Simulation summary

r2SCAN gives ilmenite-type calcium metastannate (300 K) a 50% thermal conductivity accumulation frequency of 66 cm^-1 and a 90% thermal conductivity accumulation frequency of 200 cm^-1. r2SCAN predicts that CuZn2P2O8 (P-1) (600 K) has a 50% thermal conductivity accumulation frequency of 61 cm^-1 and a 90% thermal conductivity accumulation frequency of 181 cm^-1.